First-principles data

With PBE0-D3(BJ)//ωB97X-D3(BJ), we obtain for the gas-phase dissociative electron attachment e⁻ + AlMe(OMe)2 → Al(OMe)2⁻ + CH3 (remark: not checked against measurements) a thermodynamic threshold energy at 0 K of 2.05 eV. Calculations on the gas-phase dissociative ionization e⁻ + Me2SO2 → CH3SO2 + CH3⁺ + 2 e⁻ (parent molecule: dimethyl sulfone) with PBE0-D3(BJ)//ωB97X-D3(BJ) (remark: not checked against measurements) yield a thermodynamic threshold energy at 0 K of 12.91 eV. Calculations on the gas-phase dissociative ionization e⁻ + MnCl(CO)4 → MnCl(CO)3 + CO⁺ + 2 e⁻ with B2GP-PLYP-D3(BJ)//ωB97X-D3(BJ) (remark: not checked against measurements) yield a thermodynamic threshold energy at 0 K of 15.20 eV. With r2SCAN-D4//ωB97X-D3(BJ), we obtain for the gas-phase electron-impact dissociative ionization e + SiH₂FCl → SiH₂Cl⁺ + F + 2e (remark: not checked against measurements) a thermodynamic threshold energy at 0 K of 14.46 eV. With r2SCAN-D4//ωB97X-D3(BJ), we obtain for the gas-phase electron-impact dissociative ionization e + PdBr₂ → PdBr⁺ + Br + 2e (remark: not checked against measurements; includes a large, rough spin-orbit shift) a thermodynamic threshold energy at 0 K of 11.32 eV. Calculations on the gas-phase EI fragmentation C₂N₂ + e⁻ → [CN]⁺ + CN + 2e⁻ (parent molecule: cyanogen) with B2GP-PLYP-D3(BJ)//ωB97X-D3(BJ) (remark: this method's mean absolute error is over its lab check's limit) yield a thermodynamic threshold energy at 0 K of 20.27 eV. Calculations on the dissociative attachment process e + CoH₂ → H + CoH⁻ in the gas phase with CCSD(T)//ωB97X-D3(BJ) (remark: not checked against measurements; a ground state's spin is unsure) yield a thermodynamic threshold energy at 0 K of 1.89 eV. With ωB97M-V//ωB97X-D3(BJ), we obtain for the gas-phase dissociative ionization e⁻ + MoO(NMe2)2 → Mo(NMe2)2⁺ + O + 2 e⁻ (remark: not checked against measurements) a thermodynamic threshold energy at 0 K of 12.56 eV. With r2SCAN-D4//ωB97X-D3(BJ), we obtain for the gas-phase electron-impact dissociative ionization e + SO₃ → SO₂⁺ + O + 2e (remark: not checked against measurements) a thermodynamic threshold energy at 0 K of 15.74 eV. Calculations on the gas-phase dissociative ionization e⁻ + Ir(MeCp)(cod) → Ir(MeCp) + cod⁺ + 2 e⁻ (cod: 1,5-cyclooctadiene) with B2GP-PLYP-D3(BJ)//ωB97X-D3(BJ) (remark: not checked against measurements) yield a thermodynamic threshold energy at 0 K of 14.23 eV. With CCSD(T)//ωB97X-D3(BJ), we obtain for the gas-phase dissociative electron attachment e⁻ + RuMeCl3 → RuCl3 + CH3⁻ (remark: not checked against measurements; some of this molecule's thresholds have a large triples correction; a ground state's spin is unsure) a thermodynamic threshold energy at 0 K of 2.01 eV. With PBE0-D3(BJ)//ωB97X-D3(BJ), we obtain for the AsO₂ + I⁻ channel of DEA to gaseous AsO₂I (remark: not checked against measurements) a thermodynamic threshold energy at 0 K of -1.37 eV.